Calculated properties

K2HgSiSe4 (space group I-42m)
functional: r²SCAN+rVV10
rise of pressure for each kelvin at fixed volume and 300 K by r2SCAN: 1.96 MPa/K
adiabatic warming under pressure at 300 K by r2SCAN with dispersion forces: 15.2 K/GPa